[r2SCAN+rVV10] MnInNO (Pmc2₁), keeping the MgInNO lattice: DOS near EF (about ±0.2 eV) = 0.126 states/eV per atom, near-EF spin polarization = 72.77 %, maximum local spin moment = 4.078 μB